We ran SCAN on Zr4CO in P2/m and found that its DOS within ~0.4 eV of E_F is 0.733 states/eV per atom.
When Ru6GeSi5 in Pmmm is calculated with HSE06, the DOS within ~0.4 eV of E_F is 0.120 states/eV per atom.
We ran r²SCAN+D3(BJ) on Ta₉AsTe₁₇ in Cm and found that its a is 15.07 Å, its unit-cell parameter b is 10.88 Å and its c is 9.401 Å.
When Ti₂CrSi₂ in P4/mbm is calculated with HSE06, the DOS within ~0.4 eV of E_F is 0.327 states/eV per atom.
We ran HSE06 on Sb substituting for Bi in half-Heusler ScNiBi in F-43m (1 in 8) and found that its calculated widest DOS gap near the Fermi level E_F is 0.290 eV and its calculated highest occupied to lowest unoccupied eigenvalue gap is 0.290 eV.
We ran r2SCAN on La₂CuSi(112̄0) surface in R3m (8.4 Å film) and found that its electron work function is 2.95 eV.
When Hf₃Zr₂CN₄ in R3m is calculated with r2SCAN, the DOS within ~0.4 eV of E_F is 0.275 states/eV per atom.
When the neutral point defect Hg_Tl in HgTl₂F₂ in I4/mmm (25-atom cell, from the pure elements) is calculated with PBEsol, the defect formation enthalpy ΔH_f is 1.49 eV.